| Compound | Space group | System | Method | Remark | Isotropic hyperfine coupling constant of ¹⁷⁷Hf [MHz] | Axial part (A∥ − A_iso)/2 of the ¹⁷⁷Hf hyperfine tensor [MHz] |
|---|---|---|---|---|---|---|
| monoclinic HfO2 | P21/c | C on O's site next to S on O's site, charge -1, spin 1/2, on the O site with 4 Hf at a mean 2.20 Å and the O site with 3 Hf at a mean 2.08 Å, about C1 symmetry, nucleus: Hf with 6 O at 2.09 to 2.21 Å and 1 S at 2.42 Å, 4.55 Å from the atom with the most spin | PBEsol on HSE06 geometries | this charge is never the stable one; the isotropic part lacks core polarization | 74.8 | 5.95 |